MACE-MPA-0 (machine-learned potential) predicts that RuAu3Al4 in P4/mmm has a GH of 22.63 GPa, a modulus of elasticity (Hill average) of 64.55 GPa, a single-crystal elastic constant C11 of 200.5 GPa, a single-crystal elastic constant C12 of 91.59 GPa, a single-crystal elastic constant C13 of 142.3 GPa and a single-crystal elastic constant C33 of 157.4 GPa.

HSE06 gives Tl5Br4I in C2/m (remark: doubtful: it includes the strain energy of another functional's geometry) a heat of formation of -0.94 eV/atom.

HSE06+D3 predicts that NbOBrI2 in C2/m, #12 has a volume per atom of 30.6 Å³/atom.

AK13 gives Sn3Ge3Se2Te4 in Cm, #8 (remark: doubtful) a directional harmonic mean hole mass ⟨1/mh*⟩⁻¹ of 0.608 m_0.

BEEF-vdW predicts that VPO5 in P4/nmm (started as P4/nmm) has a GH of 31.09 GPa, a modulus of elasticity (Hill average) of 78.18 GPa, a single-crystal elastic constant C11 of 241.7 GPa, a single-crystal elastic constant C12 of 83.66 GPa and a single-crystal elastic constant C13 of 12.07 GPa.

r²SCAN+rVV10 predicts that wurtzite CdTe in P6_3mc, #186 has a bulk modulus B0 of 42 GPa. When CdTe (zincblende, F-43m) is measured, the bulk modulus is 44.5 GPa.

r2SCAN gives In2Ga3As5 in Imm2 (+1% biaxial strain in the (001) plane) a unit-cell parameter a of 4.169 Å, a lattice parameter b of 20.93 Å, a unit-cell edge length c of 5.775 Å, a crystal density of 5.361 g/cm^3, an average nearest-neighbour interatomic distance of 2.494 Å and a minimum first-shell coordination distance d_min of As of 2.459 Å.

MACE-MPA-0 (machine-learned potential) predicts that Ba5Hf4Se13 in I4/mmm has a heat of formation of -1.64 eV/atom.

PBEsol predicts that Co3PdNi4 in C2/m, #12 (+2% biaxial (100) strain at constant perpendicular cell length) has a computed band gap Eg of 0.00 eV.

HSE06 gives SnPt2S3Se3 in Cm, #8 a computed band gap Eg of 0.66 eV.

DD-RSH-CAM predicts that C14H4Br10 in P-1 (at 2 GPa) has a computed direct band gap of 4.708 eV.

PBEsol gives Hg3S2Se in P6_3mc, #186 a heat of formation of -0.17 eV/atom.

r²SCAN+D3(BJ) gives C6H4ClN3 in P-1 (at 1.5 GPa) (remark: doubtful) a directional harmonic mean hole mass ⟨1/mh*⟩⁻¹ of 3.481 m_0.

r2SCAN gives Ga2AlB2P5 in R3m, #160 (uniaxially strained by -2% along [0001]) a mean transverse normal strain of 0.416 %.

WC gives Zr4N in Pm-3m, #221 an electronic density of states near the Fermi level (within about 0.2 eV) of 0.792 states/eV per atom.

PBEsol gives Fe3Co3Pd2 in P4mm, #99 (at 9 GPa) an electronic density of states near the Fermi level (within about 0.2 eV) of 0.689 states/eV per atom, a degree of spin polarisation around EF of -54.21 % and a largest local magnetic moment (spin contribution) of 2.797 μB.

PET-OMat-S (machine-learned potential) gives Nb4Si4BiSb3 in I4mm, #107 a volume per atom of 18.9 Å³/atom.

LDA gives CrRh4CuAl2 in P4/mmm, #123 a volume per atom of 12.7 Å³/atom.

r2SCAN predicts that Pt3AgCu2Al2 in Pmmm, #47 has a unit-cell parameter a of 3.914 Å, a lattice parameter b of 4.002 Å, a unit-cell edge length c of 7.178 Å, a crystal density of 12.91 g/cm^3 and an average nearest-neighbour interatomic distance of 2.638 Å.

EAM (force field) gives Co2PtPdNi4 in Pmm2, #25 a GH of 62.42 GPa, a modulus of elasticity (Hill average) of 168.5 GPa, a Poisson's ratio from the Hill-averaged bulk and shear moduli of 0.350, a polycrystalline longitudinal elastic wave velocity vl of 4.857 km/s, a S-wave velocity of the polycrystalline material of 2.334 km/s and an elastic Debye temperature θD of 342.7 K.

v2-sregTM predicts that Ti6IrCu in Pm-3, #200 has a computed band gap Eg of 0.00 eV.

mBEEF predicts that Ag3CuRu2 in Amm2 has an electronic density of states near the Fermi level (within about 0.2 eV) of 0.645 states/eV per atom, a degree of spin polarisation around EF of -37.29 % and a largest local magnetic moment (spin contribution) of 1.839 μB.

PBEsol gives Nb7Pt in I4/mmm, #139 a volume per atom of 17.1 Å³/atom.

HSE06 gives Li2HgSiS2Se2 in Aem2, #39 a computed band gap Eg of 2.96 eV.